Simulation summary

1. wurtzite GaN with B on 8.33% of the cation sites, (0001) film at +1% biaxial strain, one quasi-random Ga44B4N48 cell, uniform polarization reversal through the layered hexagonal structure: LDA spontaneous polarization (half the charge switched along c) 136.9 μC/cm²